Calculated properties

According to MS-PBEl, Ba2Sr3Pd in Immm has a near-Fermi-level density of states (DOS, window half-width ≈ 0.4 eV) of 1.013 states/eV per atom.
At the DFT-PBEsol level, NiAs-type IrSn shows a near-Fermi-level density of states (DOS, window half-width ≈ 0.4 eV) of 0.432 states/eV per atom.